At the r2SCAN+rVV10 level, the osmium silicide OsSi2 (P4/mmm) shows an energy of formation of -0.20 eV/atom. When OsSi2 (Cmce) is measured, the formation enthalpy is -24.6 kcal/mol, or -0.356 eV/atom (298 K).
At the DFT-r2SCAN level, Nb6PtAl intermetallic (Pm-3) shows an energy of formation of -0.36 eV/atom.
At the r2SCAN+U level, NiAl2O4 (Imma) shows an energy of formation of -2.77 eV/atom. When NiAl2O4 (cubic, Fd-3m) is measured, the formation enthalpy is -1939 kJ/mol (298 K).
According to rev-vdW-DF2, OF2 (Imm2) has an energy of formation of -0.04 eV/atom.
At the r2SCAN+U level, V3O7 (C2/c) shows an energy of formation of -2.35 eV/atom. Measurements on it find a formation enthalpy of -2327.9 kJ/mol (298 K).
According to DFT-r2SCAN, Hg2As3P (Pc) has an energy of formation of 0.03 eV/atom.
According to DFT-r2SCAN, the gallium hafnium niobium oxide GaHfNbO6 (I-4) has an energy of formation of -2.92 eV/atom.
At the DFT-r2SCAN level, the potassium titanium arsenide KTiAs (P4/nmm) shows an energy of formation of -0.71 eV/atom.
According to DFT-r2SCAN, CoAu3 intermetallic (P-6m2) has an energy of formation of 0.15 eV/atom.
At the DFT-r2SCAN level, Mg2HgTe3 (P61) shows an energy of formation of -0.76 eV/atom.
At the r2SCAN+U+rVV10 level, Co3Si2O5Cl4 (P31m) shows an energy of formation of -1.87 eV/atom.
According to DFT-HSE06, La3Ga5O12 (Ia-3d) has an energy of formation of -2.61 eV/atom.
According to DFT-r2SCAN, ordered Mg0.5Hg0.5O (R-3m) has an energy of formation of -1.69 eV/atom.
According to r2SCAN+U, the platinum titanium oxide Pt2TiO6 (Pnnm) has an energy of formation of -1.57 eV/atom.
According to DFT-r2SCAN, the zirconium indium nitride Zr6In2N (Fm-3m) has an energy of formation of -0.64 eV/atom.
According to DFT-r2SCAN, the magnesium chromium sulfide Mg16Cr3S19 (I4/mmm) has an energy of formation of -1.55 eV/atom.
At the r2SCAN+rVV10 level, Ge3Te4 (R-3m) shows an energy of formation of -0.03 eV/atom.
At the DFT-r2SCAN level, the thallium aluminum oxide TlAlO3 (P6_3/mmc) shows an energy of formation of -1.95 eV/atom.
According to HSE06+D3, MgAs2Cl2 (R-3m) has an energy of formation of -1.23 eV/atom.
According to DFT-r2SCAN, Na7Ca2Pd intermetallic (Cmcm) has an energy of formation of -0.14 eV/atom.
At the r2SCAN+rVV10 level, Sc2Si2O7 (P2_1/c) shows an energy of formation of -3.49 eV/atom.
At the DFT-HSE06 level, InP10N17 (Cm) shows an energy of formation of -0.35 eV/atom.
According to HSE06+D3, the lithium beryllium phosphide LiBeP (P6_3mc) has an energy of formation of -0.69 eV/atom.
According to HSEsol, Ag3HgPO4 (C2) has an energy of formation of -1.08 eV/atom.